DFT results

## V3LiO6 [R3]
HSE06, on the structure from r2SCAN+U, of the electrons alone, at long wavelengths results
birefringence: 0.300
refractive index: 2.433

## AgAlSiO4 [R3c]
r2SCAN, of the electrons alone, at long wavelengths results
birefringence: 0.049
refractive index: 1.505

## Zn3Mo2O11Te [C2/m]
r2SCAN+U, of the electrons alone, at long wavelengths results
birefringence: 0.089
refractive index: 2.082

## TlCrS2O8 [C2/m]
HSE06, on the structure from r2SCAN+U, of the electrons alone, at long wavelengths results
birefringence: 0.048
refractive index: 1.713

## BaRb2O2 [Pbcn]
PBE0, of the electrons alone, at long wavelengths results
birefringence: 0.079
refractive index: 1.738

## Mg2HgF6 [P42/mnm]
r2SCAN, of the electrons alone, at long wavelengths results
birefringence: 0.028
refractive index: 1.528

## ordered PbZr0.75Ti0.25O3 [Pm]
r2SCANh, of the electrons alone, at long wavelengths results
birefringence: 0.066
refractive index: 2.307

## Zr7O11N2 [P1]
r2SCAN, of the electrons alone, at long wavelengths results
birefringence: 0.023
refractive index: 2.353

## ZrSnO4 [Cmmm]
r2SCANh, of the electrons alone, at long wavelengths results
birefringence: 0.139
refractive index: 2.028

## double perovskite CaBa2TeO6
r2SCANh, of the electrons alone, at long wavelengths results
birefringence: 0.000
refractive index: 1.885

## K2Fe2O(BO3)2 [P321]
HSE06, on the structure from r2SCAN+U, of the electrons alone, at long wavelengths results
birefringence: 0.030
refractive index: 1.690

## Al2SeS2 [I41md]
r2SCAN, of the electrons alone, at long wavelengths results
birefringence: 0.044
refractive index: 2.100